1. α-cristobalite SiO2(101) with 4.9 single silanols per nm², band of the Hf-O stretch of OH bonded to Hf (the highest in wavenumber of 3 such; one mode per cell) at the reacting site after the step O-Hf(C5H5)(OH)2* + H2O → O-Hf(OH)3* + CpH (earlier: HfCp(NMe2)3 binds at O-H and loses NMe2 as HNMe2, then H2O replaces the grafted group's NMe2 with OH, releasing HNMe2 (twice)), 1.6 nm² cell: DFT (PBEsol) (remark: not checked against measurements; the product may have lower forms; less sure, as it couples to atoms that were held) infrared intensity I_⊥ (per cell, field perpendicular to the surface plane) 11 km/mol